r2SCAN+rVV10 predicts that a single Au atom adsorbed on the Ta(110) surface at a biaxial tensile strain of 1.5% has a distance to the nearest Ta atom (at the easiest hop's saddle) of 2.63 Å, a height above the clean surface's outermost atom (at the easiest hop's saddle) of 2.10 Å, a Bader charge (at the easiest hop's saddle) of -0.73 e and a magnitude of its Hirshfeld spin moment (at the easiest hop's saddle) of 0.00 μB.